Computed values

When the reaction CH₃OH* → CH₂OH* + H* on Rh(111) precovered with 1.3 hfac per nm² (1.57 nm² cell, hfac: hexafluoroacetylacetonate) is calculated with RPBE//rev-vdW-DF2 (remark: any barrier to entering the layer is left out), the transition-state energy relative to the gas-phase reactant is 0.61 eV.